Ta4OsFe3 [P4/mmm] was studied in DFT (r2SCAN), where its polycrystalline shear wave velocity equals 2.429 km/s and its Debye temperature from elastic constants equals 329.7 K.

PtBaP<sub>6</sub> [C2/m, #12] was studied in vdW-DF, where its polycrystalline shear wave velocity equals 2.404 km/s and its Debye temperature from elastic constants equals 275.1 K.

Within PET-OMat-S (machine-learned potential), BiSnCu<sub>2</sub> [P3m1, #156] is found to have a polycrystalline shear wave velocity of 1.614 km/s and a Debye temperature from elastic constants of 196.9 K.

PtPdB [Cm, #8] was studied in PET-MAD-S 1.6 (machine-learned potential), where its polycrystalline shear wave velocity equals 1.601 km/s and its Debye temperature from elastic constants equals 230.0 K.

Within DFT (r2SCAN), Cu2ZnSiSe2Te2 [C2] is found to have a polycrystalline shear wave velocity of 2.300 km/s and a Debye temperature from elastic constants of 266.0 K.

Within DFT-PBEsol, TiIr2 [Pnma] is found to have a polycrystalline shear wave velocity of 3.028 km/s and a Debye temperature from elastic constants of 413.4 K.

Within Stillinger-Weber (force field), ZnHgSeTe [P1, #1] (ordering with P1 symmetry, 58% of pairs unlike) is found to have a polycrystalline shear wave velocity of 1.756 km/s and a Debye temperature from elastic constants of 193.1 K.

Within DFT (r2SCAN), Co4Ni3 [I4/mmm] is found to have a polycrystalline shear wave velocity of 3.426 km/s and a Debye temperature from elastic constants of 516.7 K.

In<sub>2</sub>CrZr<sub>3</sub>C<sub>2</sub> [P3m1, #156] was studied in DFT-PBEsol, where its polycrystalline shear wave velocity equals 3.412 km/s and its Debye temperature from elastic constants equals 441.1 K.

Within MACE-MPA-0 (machine-learned potential), Fe9Al2Ga [C2/c] is found to have a polycrystalline shear wave velocity of 3.069 km/s and a Debye temperature from elastic constants of 445.5 K.

Within DFT (r2SCAN), CoAg<sub>2</sub>Sr<sub>2</sub>O<sub>2</sub>Se<sub>2</sub> [I4/mmm, #139] is found to have a polycrystalline shear wave velocity of 2.449 km/s and a Debye temperature from elastic constants of 308.7 K.

Be<sub>2</sub>Ge<sub>2</sub>P<sub>3</sub>Sb [C2, #5] was studied in DFT (r2SCAN), where its polycrystalline shear wave velocity equals 3.878 km/s and its Debye temperature from elastic constants equals 475.6 K.

Within DFT-PBEsol, BiTaO4 [P2/c] (on the lattice of InTaO4) is found to have a polycrystalline shear wave velocity of 1.776 km/s and a Debye temperature from elastic constants of 258.8 K.

Within DFT-PBEsol, GaFe<sub>2</sub>La [P6<sub>3</sub>/mmc, #194] (keeping the LaFe<sub>2</sub>Si lattice) is found to have a polycrystalline shear wave velocity of 2.402 km/s and a Debye temperature from elastic constants of 307.6 K.

Within PET-MAD-S 1.6 (machine-learned potential), CuAsN<sub>2</sub> [P1, #1] is found to have a polycrystalline shear wave velocity of 2.838 km/s and a Debye temperature from elastic constants of 417.3 K.

Within DFT (r2SCAN), NbTa2Fe3 [P4/mmm] is found to have a polycrystalline shear wave velocity of 2.526 km/s and a Debye temperature from elastic constants of 346.4 K.

FeSb<sub>2</sub>O<sub>6</sub> [P-31c, #163] was studied in MACE-MPA-0 (machine-learned potential), where its polycrystalline shear wave velocity equals 3.523 km/s and its Debye temperature from elastic constants equals 516.0 K.

SnGa<sub>2</sub>NiAg<sub>2</sub>La<sub>3</sub> [Ima2, #46] was studied in MACE-MPA-0 (machine-learned potential), where its polycrystalline shear wave velocity equals 1.918 km/s and its Debye temperature from elastic constants equals 222.8 K.

When unstrained InN (P63mc) is measured, the Debye temperature is 660 K (calorimetric, fit over narrow temperature range, heat capacity Debye fit). Within DFT (r2SCAN), rock-salt InN [Fm-3m] (on the lattice of HfN) is found to have a polycrystalline shear wave velocity of 3.951 km/s and a Debye temperature from elastic constants of 581.2 K.

InMnTiC [P6<sub>3</sub>mc, #186] was studied in DFT-PBEsol, where its polycrystalline shear wave velocity equals 3.582 km/s and its Debye temperature from elastic constants equals 499.5 K.

When Y (P63/mmc) is measured, the transverse speed of sound is 2.42 km/s (α) and the Debye temperature is 258 K (α, from elastic constants, at 0 K). Within DFT-PBEsol, alpha-Y is found to have a polycrystalline shear wave velocity of 2.399 km/s and a Debye temperature from elastic constants of 251.2 K.

Within DFT-PBEsol, BiInPd<sub>4</sub>Mn<sub>2</sub> [R-3m, #166] is found to have a polycrystalline shear wave velocity of 1.383 km/s and a Debye temperature from elastic constants of 183.9 K.

Cd4SeSTe2 [Aem2] was studied in optPBE-vdW, where its polycrystalline shear wave velocity equals 1.589 km/s and its Debye temperature from elastic constants equals 167.3 K.

TiAl3-type Pt<sub>3</sub>V was studied in hybrid DFT (HSE06), where its polycrystalline shear wave velocity equals 2.509 km/s and its Debye temperature from elastic constants equals 338.8 K.